Simulation summary

formula; system; theory; remark; E_B(As 3d) − E_B(As 3d, perfect crystal) [eV]
cubic gallium(III) arsenide; Cu atom occupying a Ga lattice site next to a Sn atom occupying a Ga lattice site (CuGa–SnGa), charge -1, atom: As with 1 Cu at 2.35 Å, 2 Ga at 2.44 Å and 1 Sn at 2.58 Å, 2.3 Å from the defect; HSE06 ΔSCF on r²SCAN geometries; "such values missed their lab check; one k-point can split like atoms by about 0.3 eV"; -0.38